According to PBEsol's harmonic phonons, and in part a learned potential's expansion of a structure that it relaxed and DFT didn't, SrO (P63/mmc) has a zero-point shift of the gap of -356 meV, a shift of the gap at 300 K from the static crystal's of -412 meV and a change of the gap with temperature near 300 K of -0.466 meV/K.